Ba$_4$Y$_2$Fe$_2$O$_{11}$ (Pmc2$_1$, orthorhombic) by r2SCAN+U => mean Bader atomic volume of barium 23.6 Å³, mean Bader atomic volume of yttrium 12.1 Å³, mean Bader atomic volume of iron 8.7 Å³, mean Bader atomic volume of oxygen 14.8 Å³